| compound | space group | system | theory | lowest q = 0 optical phonon frequency ν_opt (minus sign if imaginary) [cm-1] |
|---|---|---|---|---|
| Zn4Al | Cmmm | - | PET-OMat-S (machine-learned potential) | -56.72 |
| SnPtS2Te2 | P2/m | -2.4% uniaxial strain along [100] | r2SCAN+D3(BJ) | 81.39 |